DFT results

the reaction CCCCC* → CCC* + C2* on Rh(111)
functional: rev-vdW-DF2
remark: not checked against measurements
ΔE_rxn (species adsorbed separately): 0.18 eV

gaseous Mo(OMe), name: methoxomolybdenum
functional: ωB97X-D3(BJ)
zero-point vibrational energy: 1.111 eV
lowest vibrational frequency in the harmonic approximation: 66 1/cm
highest vibrational frequency in the harmonic approximation: 3085 1/cm

the reaction AlH2(N(CH3)2)* → AlH(N(CH3)2)* + H* on Al-terminated Al3Ta(110)
functional: rev-vdW-DF2
remark: this method puts whole depositions too far uphill
ΔE_rxn (species adsorbed separately): 0.67 eV

H-terminated Si(001)-(2×1), reaction SnCl2(g) + H* → SnHCl2* (insertion in a surface bond) at a surface Si atom, cell area 2.36 nm²
functional: RPBE//r²SCAN+rVV10
remark: not checked against measurements
energy change on reactant adsorption (adsorbed minus separated): 0.32 eV
product energy relative to the isolated reactants: 0.32 eV

gas-phase dissociative ionization e⁻ + triaz → (CH3)2CHNNNC(CH3)2⁺ + H + 2 e⁻, parent molecule: the neutral radical of the 1,3-diisopropyltriazenido ligand
functional: PBE0-D3(BJ)//ωB97X-D3(BJ)
remark: not checked against measurements
reaction threshold energy from thermochemistry at 0 K: 9.21 eV

non-crystalline In–Ga–Zn oxide with [In]:[Ga]:[Zn] = 3:1:2, O atom (bonded to 2 In and 2 Zn at 2.00 to 2.21 Å), defect-free quenched configuration #5
functional: r²SCAN with semicore states
remark: such values missed their lab check; a learned potential made the glass
¹⁷O quadrupole coupling constant (C_Q): 2.35 MHz

amorphous InGaZnO4 bearing 6.9 OH groups per square nanometer, C atom (bonded to H, 2 C and Zr; one of 5 alike) of intact adsorbed ZrCp(NMe2)3, adsorbed at an areal density of 0.86/nm²
functional: HSE06 ΔSCF on r²SCAN+rVV10 geometries
remark: not checked against measurements; one small patch, and a learned potential made the glass; the surface is metastable, as it has a lower form; at best metastable, as a reacted form is lower
core-level C 1s binding-energy shift (relative to C bonded to H, 2 C and Zr in gaseous ZrCp(NMe2)3): 0.26 eV

pair of neutral Sn atoms in vacuum, head-on approach along the lowest potential curve found, at the stated c.m. energy
functional: scalar-relativistic LDA
remark: not checked against measurements
minimum approach distance at an energy of 1 eV: 1.978 Å
minimum approach distance at an energy of 3 eV: 1.890 Å
minimum approach distance at an energy of 10 eV: 1.713 Å
minimum approach distance at an energy of 30 eV: 1.492 Å
minimum approach distance at an energy of 100 eV: 1.226 Å
minimum approach distance at an energy of 300 eV: 0.987 Å

surface reaction SiF2I2_ads → SiF2I_ads + I_ads on NiSi(111), Ni/Si termination
functional: optB88-vdW//rev-vdW-DF2
remark: not checked against measurements
ΔE_rxn (species adsorbed separately): -1.61 eV

reaction Ir(EtCp)(cod)(g) + 39/2 H2(g) → Ir(s) + 15 CH4(g), cod: 1,5-cyclooctadiene
functional: CCSD(T) with measured sublimation enthalpies
ΔH_298K for the reaction: -13.17 eV

SiGe in #216, Ge recoil, PKA bonded to 4 Si, 144-atom supercell, T = 0 K, recoil about 3° off [111] and 68° from the direction to a bonded neighbor, impact parameter 2.1 Å with the Si atom 4.1 Å ahead, single trajectory at a PKA energy of 13.1 eV
functional: PBEsol on r²SCAN geometries
remark: not checked against measurements
max. PE over trajectory frames (perfect lattice taken as zero): 8.45 eV

thermal ALD of TiAl on Al-terminated γ-TiAl(110) from TiBr4, then AlI3, then H2, doses: 10 Pa for 2 s then 100 Pa for 10 s then 100 Pa for 10 s, with 5 s purges
functional: a mean-field microkinetic model on r²SCAN+rVV10//rev-vdW-DF2 (worse than guessing on published processes)
remark: this model missed its lab check; saturation is unsure, as dense layers rebuild the surface; the slab's lower magnetic state isn't used; no growth of TiAl; that may be false, as this functional puts deposition too far uphill; not yet steady; the outcome rests on a by-product's vapour pressure, which is very unsure
net growth per cycle (GPC) of Al at 200 °C: -0.019 atoms/nm²
net growth per cycle (GPC) of Ti at 200 °C: -0.019 atoms/nm²

Co in #194, (0001) cleavage through a layer of interstitial C, 1 C per 4 primitive in-plane unit cells (planar density 4.78 × 10¹⁴ cm⁻²), electrically neutral cell, cleaved between layers initially 1.98 Å apart, C on the relaxed fracture surface
functional: DFT-PBEsol
Bader charge on C: -0.56 e
d_min(C-Co): 1.759 Å
z(C) − z(topmost host atom): 0.96 Å
local magnetic moment on C: 0.12 μ_B

diamond-cubic Ge, Al at an interstitial site (Al_i), q = +1, defect density 1×10²⁰ cm⁻³, without phonon-carrier scattering
functional: r²SCAN + T-matrix and Boltzmann transport
remark: this method missed its lab check on dopants that give free carriers
⟨τ_ph-def⁻¹⟩ at 0.5 THz: 0.026 ns⁻¹
⟨τ_ph-def⁻¹⟩ at 1 THz: 0.46 ns⁻¹
⟨τ_ph-def⁻¹⟩ at 1.5 THz: 5.5 ns⁻¹
⟨τ_ph-def⁻¹⟩ at 2 THz: 68 ns⁻¹
⟨τ_ph-def⁻¹⟩ at 3 THz: 42 ns⁻¹
⟨τ_ph-def⁻¹⟩ at 4 THz: 170 ns⁻¹

GaP in #216, yttrium replacing gallium at the intrinsic stacking fault on the (111) plane, defect charge 0, its bulk site taken as zero
functional: HSE06 on r²SCAN geometries (VASP)
remark: not checked against measurements
site energy at 0.4 Å from the fault center toward the cation face (hexagonal stacking): -0.180 eV
site energy E_site in hexagonal (ABA) stacking at a distance of 2.8 Å from the central plane of the fault in the anion-face direction: -0.061 eV

substrate-free HfO2 film with a thickness of 4 cation layers, cut parallel to the (101) plane of the polar Pca21 crystal, polar axis along c, clean surfaces
functional: r²SCAN+rVV10
remark: not checked against measurements; includes the effect of the field from its faces' net charge
slab energy in excess of the bulk crystal divided by the total area of both surfaces: 2.194 J/m2
energy measured from that of the bulk P21/c monoclinic structure: 1291.1 meV per cation

structurally rearranged OH-functionalized amorphous Ta2O5 that has adsorbed 3.1 HF molecules per square nanometer, removal of one surface atom as H2O(g), 1.27 nm² supercell
functional: rev-vdW-DF2//r²SCAN+rVV10
remark: not checked against measurements; an upper bound; one patch of a glass that a learned potential made
lowest removal energy found among the sites, with any ligands supplied by the surface: 0.98 eV

Cl-covered Ag(100) at a coverage of 0.8 Cl atoms/nm², starting from the clean surface, 1.33 nm² supercell
functional: r²SCAN+rVV10
remark: this method missed its lab check on level shifts
WF: 4.53 eV
change in work function from the unmodified surface: 0.25 eV

gaseous NHMe, name: methylaminyl radical
functional: binary-encounter-Bethe (BEB) theory on Hartree-Fock orbitals with an ωB97M-V threshold
remark: its ionization threshold is unsure
maximum total electron-impact ionization cross section: 4.96 Å²

free pair of neutral iodine and platinum atoms, lowest state found, E(AB) − E(A) − E(B)
functional: scalar-relativistic ωB97M-V
remark: not checked against measurements
potential energy of interaction with the atoms 0.4 Å apart: 8803.0 eV
potential energy of interaction with the atoms 0.45 Å apart: 6136.9 eV
potential energy of interaction with the atoms 0.5 Å apart: 4434.0 eV
potential energy of interaction with the atoms 0.6 Å apart: 2480.9 eV
potential energy of interaction with the atoms 0.7 Å apart: 1434.3 eV
potential energy of interaction with the atoms 0.8 Å apart: 855.7 eV

free pair of neutral chlorine and niobium atoms, spin treatment: unrestricted, state: lowest found
functional: scalar-relativistic CCSD(T)
remark: unlike r2SCAN's
net number of unpaired spins at a separation of 0.35 Å: 2
net number of unpaired spins at a separation of 1.1 Å: 0.00
net number of unpaired spins at a separation of 1.4 Å: 2
net number of unpaired spins at a separation of 1.5 Å: 2

formation of W(HCOO)(OH)Cl2 from WO2Cl2 and HCHO via gas-phase addition
functional: ωB97M-V//ωB97X-D3(BJ)
remark: not checked against measurements; strong spin-orbit coupling is left out
298 K enthalpy of the transition structure for elementary step 2 of 2 on the singlet PES relative to infinitely separated reactants: 208.6 kJ/mol

NiAl in Pm-3m, O trapped at a vacancy of Al, O next to 4 Al and 1 Ni, one Ni atom moved from its own site to a site of Al
functional: DFT-r2SCAN
remark: not checked against measurements; the lone vacancy reconstructs, with one Ni atom moved from its own site to a site of Al
binding energy E_b between the vacancy and the O interstitial (zero-point vibrations omitted, positive if binding is favourable): 1.55 eV
interstitial O–vacancy binding energy including zero-point energy (positive = attractive): 1.57 eV

monoclinic ZrO2, Ca incorporated on the Zr sublattice (Ca_Zr), lowest-energy configuration for each charge state
functional: DFT-HSE06
remark: not checked against measurements
lowest principal value of the elastic dipole tensor for q = -2, E_F = E_VBM (positive = expansive): 4.4 eV
median eigenvalue of P_ij for q = -2 and E_F = E_v (positive = lattice expansion): 9.8 eV
highest principal component of the elastic dipole tensor, P_max (charge state -2, Fermi level at the valence band maximum, positive for expansion of the host): 16.9 eV